t-HfO2 (001) slab in vacuum (P42/nmc, 2 cation layers), 3.6 × 3.6 × 5.2 Å cell setting, bare surfaces, lateral lattice parameters relaxed under symmetry constraints, areas from the unrelaxed slab by HSE06 on r2SCAN+rVV10 geometries (remark: this method missed its lab check; keeps its phase only while its symmetry is held; the k-mesh can miss a band edge) → ionization energy (IE) from the bulk VBM to the mean vacuum level of the two faces 8.85 eV
a free-standing (112) film of 8 cation layers cut from tetragonal (P42/nmc) ZrO2, indexed on a 3.6 × 3.6 × 5.2 Å cell, with 2 × (O replaced by 2 F) on each face per 37 Å² cell by one-shot HSE06 on r2SCAN+rVV10 orbitals and geometries (remark: this method missed its lab check; the k-mesh can miss a band edge) → ionization energy (IE) from the bulk VBM to the mean vacuum level of the two faces 10.17 eV